Q: What does r²SCAN on r²SCAN+rVV10 geometries give for one CH4 molecule in a-GeSe2 (lowest-energy solute site in one amorphous cell, centred 3.45 Å from the nearest atom of the solute-free host, minimum solute–host separation r(H–Se) = 2.98 Å) (remark: not checked against measurements; a learned potential made the glass)?
A: The solution energy (from the free gas, negative if bound) is -0.05 eV.

Task: estimate the HSE06 on r²SCAN geometries result for a single interstitial Ir atom in a-ZnSnO3 (net charge +3, Fermi energy at midgap, cell average over ground-state sites) (remark: not checked against measurements; a learned potential made the glass).
Answer: solution energy (against a free Ir atom) -6.93 eV

Task: estimate the RPBE on r²SCAN geometries result for Sb substituting for Ta in Ta2C (tantalum hemicarbide) [P-3m1] (remark: not checked against measurements).
Answer: solution energy (against bulk Sb and bulk Ta) 4.01 eV

Q: What does HSE06 on r²SCAN geometries give for a single interstitial Ni atom in a-TiSi2O6 (charge state 0, averaged over the lowest-energy site in each cell) (remark: not checked against measurements; a learned potential made the glass; an electronic state is unsure)?
A: The solution energy (against a free Ni atom) is -1.84 eV.